{"compound": "MoO(NH)(OH)Cl2* dissociation to MoO(OH)Cl2* + NH* on β-Mo2N(001) (Mo/N termination)", "method": "rev-vdW-DF2", "remark": "a lower path, on which other bonds change too, may exist; a much lower path may exist", "dTS(Mo-N), breaking bond [Å]": 2.42, "magnitude of the TS imaginary frequency with the slab atoms held fixed [cm-1]": 275, "transition-state net Bader charge of the adsorbate [e]": -1.67, "zero-point energy correction to the forward activation energy [eV]": -0.08}
{"compound": "reaction Mo(N(CH3)2)4* → Mo(N(CH3)2)3* + N(CH3)2* on Mo(110) precovered with 9.1 NH per nm²", "system": "lateral cell area: 1.75 nm²", "method": "rev-vdW-DF2", "remark": "the barrier may be too high, as the path starts above the reactants' lowest state; the layer rearranges into a higher form than its reference, and a lower one may exist", "dTS(Mo-N), breaking bond [Å]": 2.28, "magnitude of the TS imaginary frequency with the slab atoms held fixed [cm-1]": 72, "transition-state net Bader charge of the adsorbate [e]": -0.80, "zero-point energy correction to the forward activation energy [eV]": -0.01}
{"compound": "reaction Mo(CH3C(CH2)(CH3)N)((CH3)3CN)* → Mo((CH3)3CN)* + CH3C(CH2)(CH3)N* on Si-terminated Mo3Si(110)", "method": "rev-vdW-DF2", "dTS(Mo-N), breaking bond [Å]": 2.88, "magnitude of the TS imaginary frequency with the slab atoms held fixed [cm-1]": 129, "transition-state net Bader charge of the adsorbate [e]": -1.44, "zero-point energy correction to the forward activation energy [eV]": -0.01}
{"compound": "reaction Mo(CH3NCH2)* → Mo* + CH3NCH2* on Si-terminated hexagonal MoSi2(10-11)", "method": "rev-vdW-DF2", "remark": "the surface itself rearranges", "dTS(Mo-N), breaking bond [Å]": 3.26, "magnitude of the TS imaginary frequency with the slab atoms held fixed [cm-1]": 60, "transition-state net Bader charge of the adsorbate [e]": -1.01, "zero-point energy correction to the forward activation energy [eV]": 0.01}